GGA-PBE predicts that trigonal Ga5ScN6 in #156 has a C13 of 87.99 GPa, a C33 of 312.5 GPa, a C44 of 57.29 GPa, a polycrystalline Poisson's ratio ν (Hill average) of 0.289, an isotropic aggregate V_P of 7.057 km/s and a v_t (polycrystal) of 3.843 km/s.
LDA gives trigonal Pb2MgF6 in #164 a calculated energy gap of 4.3 eV.
HSEsol gives orthorhombic NaCaAsO4 in #62 (in the NaMnAsO4 lattice) a calculated lowest direct bandgap of 5.686 eV.
PET-OMAD-S (machine-learned potential) gives orthorhombic CdAs in #61 a volume of 23 Å³ per atom.
SCAN gives tetragonal TiSnSi2O8 in #115 (remark: doubtful: it includes the strain energy of another functional's geometry) a formation energy from the elements of -2.7 eV per atom.
PBE+U predicts that rhombohedral Eu3Pt7B2 in #166 has a maximum site-projected spin moment of 6.740 μB.
GGA-PBEsol gives monoclinic Ge2Si3 in #12 (under biaxial strain of +1.2% in the (001) plane) (remark: doubtful: the gap is so narrow that the bands may be inverted) a CBM effective mass of 0.25 mₑ.
HSE gives an atomically thin sheet of CuSe (remark: doubtful: this k-mesh is coarse for a metal) a work function of 6.0 eV.